Q: What does r²SCAN give for Sn6C5Ge (P3m1, no. 156)?
A: The lattice constant a is 3.652 Å and the lattice constant c is 18.47 Å.

Q: What does PET-OMAD-S (machine-learned potential) give for TaVN2 (P31m)?
A: The elastic constant C44 is 176.0 GPa and the highest zone-centre vibration of the computed cell is 713.5 cm⁻¹.

Q: What does r²SCAN give for the neutral C vacancy in Nb2CN (R-3m, no. 166) (periodic cell with 28 atoms)?
A: The mean outward shift of the defect site's first shell of neighbours is -0.040 Å and the largest shift of a host atom is 0.067 Å.

Task: estimate the RPBE result for YScO3 (R3, no. 146).
Answer: computed band gap 4.44 eV
In the lab, YScO3 (amorphous) shows a band gap of 6.0 eV (film).